Calculated properties

- MgZr$_6$Al$_3$C$_8$ (Pm), wavelength: 633, thickness: 10: r2SCAN contrast of the reflectance between polarisations at 633 nm 30 points